DFT results

Within r2SCAN+rVV10, Rb4La3AcSe8 (space group R-3m) is found to have an atomic volume of 34 A^3/atom.
Within r2SCAN, BaRhCu (space group P-6m2) is found to have an atomic volume of 24 A^3/atom.